## substitutional S on the Ge site coordinated by 3 Ti and 4 Ge (site 6) in an amorphous Ti0.50(Si,Ge)0.50 contact layer on Si0.5Ge0.5 (sample 1)
HSE06 + SOC results
E_seg relative to the bulk: -2.14 eV
ΔΦBn: 0.204 eV

## B impurity with 2 titanium and 4 silicon neighbours in a cavity of the amorphous Ti0.50Si0.50 overlayer contacting the Si substrate (site 1 of wide sample 8)
r2SCAN (VASP, relaxed) results
E_seg relative to the bulk: -0.456 eV
ΔΦBn: 0.0143 eV
dopant-induced volume change: 4.91 Å3